Cl-terminated α-cristobalite SiO2(101) (4.9 Cl/nm²), C atom (in CH3; bonded to 3 H, and to Si of the surface) of reacted GaMe3 (split into C2H6ClGa (with Cl from the slab, with no bond to the surface) and CH3 (on Si)), coverage 0.61 × 10¹⁴ cm⁻² by r2SCAN+rVV10 (remark: other products may be lower) -> bond length C-H 1.09 Å, bond length C-Si (to the surface) 1.83 Å, height above the adsorbate-free surface's top heavy atom -0.6 Å
Mo(110), with half a layer of O in threefold hollows (2×1), C atom (in C8H21N2Si; bonded to 3 H and C; one of 6 alike) of reacted SiH2(NHtBu)2 (split into C8H21N2Si (on O) and H (on Mo)), coverage 0.55 per nm² by r2SCAN+rVV10 (remark: other products may be lower) -> bond length C-H 1.09 Å, bond length C-C 1.52 Å, height above the adsorbate-free surface's top heavy atom 2.6 Å
bare Si(111), with adatoms and rest atoms (2×2), C atom (bonded to H and 2 C; C-C 1.34 to 1.48 Å; one of 2 alike) of intact adsorbed aniline, coverage 0.65 per nm² by r2SCAN+rVV10 (remark: the real surface's full reconstruction is left out) -> bond length C-H 1.09 Å, height above the adsorbate-free surface's top heavy atom 1.4 Å
amorphous HfO2 with 6.7 OH per nm², C atom (in C4H10AlO; bonded to H, O and 2 C) of the adsorbed product of the step O-H* + AlMe2(OiPr) → O-AlMe(OiPr)* + CH4, coverage 0.84 per nm² by r2SCAN+rVV10 (remark: one small patch, and a learned potential made the glass; the product may have lower forms) -> bond length C-H 1.10 Å, bond length C-O 1.44 Å, bond length C-C 1.52 Å, height above the adsorbate-free surface's top heavy atom -0.2 Å
bare r-SnO2(110) (rutile phase), C atom (in C9H17HfN2; bonded to H, 2 C and Hf; one of 5 alike) of reacted HfCp(NMe2)3 (split into C9H17HfN2 (on O) and C2H6N (on Sn)), coverage 0.78 × 10¹⁴ cm⁻² by r2SCAN+rVV10 (remark: other products may be lower) -> bond length C-H 1.08 Å, shortest bond length C-C 1.41 Å, longest bond length C-C 1.42 Å, bond length C-Hf 2.51 Å, height above the adsorbate-free surface's top heavy atom 3.7 Å
hydroxylated α-Al2O3(0001) surface with 15.3 bridging OH groups per nm², C atom (in a molecule with no bond to the surface; bonded to 3 H and C; one of 2 alike) of intact adsorbed SiMe3(NEt2), coverage 0.73 × 10¹⁴ cm⁻² by r2SCAN+rVV10 -> bond length C-H 1.09 Å, bond length C-C 1.53 Å, height above the adsorbate-free surface's top heavy atom 4.2 Å
a-InGaZnO4 (6.9 OH/nm²), C atom (in a molecule with no bond to the surface; bonded to H, 2 C and Co; one of 5 alike) of intact adsorbed CoCp(CO)2, coverage 0.86 × 10¹⁴ cm⁻² by r2SCAN+rVV10 (remark: one small patch, and a learned potential made the glass; the surface is metastable, as it has a lower form) -> bond length C-H 1.08 Å, bond length C-C 1.42 Å, bond length C-Co 2.09 Å, height above the adsorbate-free surface's top heavy atom 3.5 Å
hydroxylated wurtzite ZnO(10-10) slab with surface densities of 3.0 terminal OH, 3.0 bridging OH and 3.0 H2O per nm², C atom (in C2H5S; bonded to 3 H and C) of reacted EtSH (split into C2H5S (on Zn) and H2O (with OH from the slab, with no bond to the surface)), coverage 0.75 × 10¹⁴ cm⁻² by r2SCAN+rVV10 (remark: other products may be lower) -> bond length C-H 1.09 Å, bond length C-C 1.52 Å, height above the adsorbate-free surface's top heavy atom 1.6 Å